Simulation summary

When CoAg2Cu in P2/m (-1.6% biaxial strain in the (010) plane) is calculated with MACE-MPA-0 (machine-learned potential), the ΔE vs. the undeformed cell is 4.843 meV atom⁻¹ and the avg. in-plane stress (+ = tension) is -3.286 GPa. When AuPt in P6̄m2 is calculated with DFT-LDA, the B_0 is 245 GPa.